Calculations on the reaction Cu(iPr-amd)* → Cu(CH3CH(CH3)NC(CH2)NCH(CH3)CH3)* + H* on Al/Cu-terminated η2-CuAl(001) (axes b < c < a) (iPr-amd: N,N'-diisopropylacetamidinate) with RPBE//rev-vdW-DF2 (remark: this method puts whole depositions too far uphill) yield an energy of reaction with all species adsorbed separately of 0.40 eV.